First-principles data

CsCl-type CoGa (under biaxial strain of +3% in the (111) plane) was studied in WC, where its electronic density of states near the Fermi level (within about 0.2 eV) equals 0.755 states/eV per atom and its mean Fermi velocity ⟨v_F⟩ equals 2.538 10⁵ m/s. ordered Cd0.5Zn0.5SiSb2 (I-4, No. 82) was studied in SevenNet-l3i5 (machine-learned potential), where its Hill-averaged shear modulus G_H equals 14.90 GPa, its aggregate Young's modulus Y (VRH) equals 39.74 GPa, its second-order elastic constant C11 equals 54.51 GPa, its second-order elastic constant C12 equals 33.54 GPa, its second-order elastic constant C13 equals 32.83 GPa and its second-order elastic constant C33 equals 51.85 GPa. CsSnO6I (P312, No. 149) was studied in HSE06, where its formation energy from the elements equals -1.02 eV per atom. Experimentally, TiS3 (P21/m) has a band gap of 1.3 eV. Within rVV10, titanium trisulfide (TiS3) (Cmcm, No. 63) is found to have a computed direct gap E_g,dir of 0.244 eV. Within r2SCAN, paramontroseite vanadium dioxide (ε_biax = +2% in the (001) plane, all other strains zero) is found to have an electronic density of states near the Fermi level (within about 0.4 eV) of 0.457 states/eV per atom, a spin polarisation in the vicinity of the Fermi level of 99.98 %, a largest local spin magnetic moment μ_spin of 0.944 μB, an energy relative to the unstrained structure of 6.368 meV atom⁻¹ and an average in-plane stress (tensile positive) of 4.904 GPa. PdTl2Br6 (Fm-3m, No. 225) was studied in r2SCAN (remark: without LO-TO splitting), where its ω_max(Γ) equals 257 cm^-1. V5WN6 (P-62m, No. 189) was studied in revTPSS (remark: doubtful: it includes the strain energy of another functional's geometry), where its mixing energy relative to WN and VN in the P-6m2 structure equals -63.29 meV atom⁻¹. Within PET-OMAD-S (machine-learned potential), Pt2InSn (P4/mmm, No. 123) is found to have a Hill-averaged shear modulus G_H of 13.33 GPa, an aggregate Young's modulus Y (VRH) of 38.75 GPa, a second-order elastic constant C11 of 159.1 GPa, a second-order elastic constant C12 of 127.8 GPa, a second-order elastic constant C13 of 132.9 GPa and a second-order elastic constant C33 of 157.7 GPa.